## ZnCu4S4Te (I-4)
MACE-MPA-0 (machine-learned potential) results
lowest Γ-point phonon frequency excluding acoustic modes (imaginary reported as negative): 66.30 cm⁻¹

## AlFeGe (P4/nmm), +4.5% shear strain between [110] and [001]
DFT-r2SCAN results
calculated E_gap: 0.00 eV

## ordered SrGa1.5Al0.5 (Cm)
DFT-PBEsol results
formation energy: -0.46 eV atom⁻¹

## CsCuC2 (P4/mmm)
rev-vdW-DF2 results
formation energy: 0.24 eV atom⁻¹